Calculated properties

AgHgAlSe3 in C222_1; HSE06; calculated smallest direct band-gap energy E_g,dir 1.95 eV
NaBO2 (sodium metaborate) in R-3c; PBEsol; magnetic moment per atom 0.0 Bohr magnetons per atom
Cu8Sn in I4/mmm; r2SCAN; theoretical density 9.19 g/cm³; decomposition energy ΔE_d (compound minus competing phases) 39 meV atom⁻¹; energy of cohesion 3.79 eV atom⁻¹; electronic DOS g(E_F) 0.29 per eV per atom
CaScO2 in I4_1/amd; r2SCAN; magnetic moment per atom 0.0 Bohr magnetons per atom
Lu2O2ICl in P4/nmm; rev-vdW-DF2; magnetic moment per atom 0.0 Bohr magnetons per atom
SrO2 (strontium peroxide) in I4/mmm; r2SCAN; formation energy from the elements -2.1 eV atom⁻¹; vs observed: formation enthalpy = -641.42 kJ/mol (298 K)
LiCdInS2 in P3m1; r2SCAN; volume 23 Å^3/atom
CaThAu2Sb2 in P-6m2; r2SCAN; volume 27 Å^3/atom